## zinc metaborate in No. 15, 600 K
r2SCAN results
a-axis κph within one 100 nm crystallite: 3.1 W/m-K
lattice thermal conductivity along the b axis within a single 100 nm grain: 4.7 W/m-K
c-axis lattice thermal conductivity of a single 100 nm grain: 7.4 W/m-K